Computed values

## (100) TlNbOCl4 surface [C2]
HSE06, with the vacuum from r2SCAN+rVV10 results
ionisation energy calculated with HSE06: 7.90 eV
EA (HSE06, most stable surface): 5.29 eV